Computed values

clinopyroxene ZnSiO₃
functional: r2SCAN meta-GGA
four-phonon contribution to the total scattering rate of heat-carrying phonons at 300 K (BTE, r2SCAN): 18 %